DFT results

[r²SCAN] Y3IrPd2Al3 [P-62m]: total DOS at the Fermi energy calculated with SOC = 0.53 per eV per atom